Calculated properties

Compound	Space group	Functional	Largest ωLO among the polar modes [1/cm]
Bi4Te5S	Cm	r²SCAN and r²SCAN+rVV10	218
Cs2Li3GaO4	#72	DFT-r2SCAN	647